Simulation summary

Within MACE-MPA-0 (machine-learned potential), Li4TaBiNb2O12 (R3) is found to have an elastic tensor component C44 of 62.13 GPa, a Poisson's ratio (Hill) of 0.238, a polycrystalline longitudinal sound velocity of 5.619 km s⁻¹, an isotropic aggregate VS of 3.295 km s⁻¹ and a Debye temperature ΘD from the average sound velocity of 483.6 K.